DFT results

According to HSE06 on r2SCAN geometries, a Ga atom (bonded to 4 O; 3.24 Å from the defect) at an O vacancy (charge 0; the missing O was bonded to 3 In; nearest metals In at 1.8 Å, In at 1.9 Å, In at 2.3 Å, Ga at 3.2 Å and Zn at 3.6 Å) in amorphous InGaZnO4 with a low mass density of 4.75 g cm⁻³ (remark: such values missed their lab check; a learned potential made the glass) has a C_Q(⁷¹Ga) of 19.3 MHz.